intermetallic CrIr in Pmma; PBEsol; N(E) within ~0.4 eV of E_F: 0.931 states/eV per atom
CaCoSi (calcium cobalt silicide) in P4/nmm; LDA; N(E) within ~0.4 eV of E_F: 0.641 states/eV per atom
BCGePTi4 in P-6m2, superlattice period 2 + 2; r2SCAN; N(E) within ~0.4 eV of E_F: 0.424 states/eV per atom
FeRuSi4 in P4/mmm, 1 + 1 superlattice; WC; N(E) within ~0.4 eV of E_F: 0.358 states/eV per atom
intermetallic Rh3Mg2In in P4/mmm; rev-vdW-DF2; N(E) within ~0.4 eV of E_F: 0.513 states/eV per atom
A15 GaV3; PBEsol; N(E) within ~0.4 eV of E_F: 1.457 states/eV per atom; spin polarization around the Fermi energy: -4.24 %; largest on-site spin moment: 0.155 μ_B
AsIrLaRuSi in P4mm, superlattice period 1 + 1; PBEsol; N(E) within ~0.4 eV of E_F: 0.486 states/eV per atom
Zr2TaVN2 (zirconium tantalum vanadium nitride) in P4mm; r2SCAN; N(E) within ~0.4 eV of E_F: 0.433 states/eV per atom
A15 SbTa3; MS-B86bl; N(E) within ~0.4 eV of E_F: 0.531 states/eV per atom
intermetallic MnCoFe2Al8 in P4/mmm, superlattice period 1 + 1; PBEsol; N(E) within ~0.4 eV of E_F: 0.430 states/eV per atom; spin polarization around the Fermi energy: -36.29 %; polycrystalline shear modulus in the Voigt-Reuss-Hill approximation: 98.16 GPa; Young's modulus (Voigt–Reuss–Hill average): 242.7 GPa; C11: 225.5 GPa; C12: 134.7 GPa
Cu2HgS4Sb in I-42m; HSE06 (remark: doubtful: the average over energy may be far from the value at the Fermi level itself, and can even change the other way); N(E) within ~0.4 eV of E_F: 0.264 states/eV per atom
intermetallic LaYMgGa in P4mm; HSE06; N(E) within ~0.4 eV of E_F: 0.544 states/eV per atom
Ca2Cu2BiSb (calcium copper bismuth antimonide) in P-4m2, superlattice period 1 + 1; LDA; N(E) within ~0.4 eV of E_F: 0.084 states/eV per atom
AsIn2P in P4/mmm, superlattice period 1 + 1; HSE12; N(E) within ~0.4 eV of E_F: 0.371 states/eV per atom
intermetallic PdAg2Au2 in Pmmm, superlattice period 1 + 1; HSE06; N(E) within ~0.4 eV of E_F: 0.256 states/eV per atom
W3Pb in Pm-3n; SCAN; N(E) within ~0.4 eV of E_F: 0.536 states/eV per atom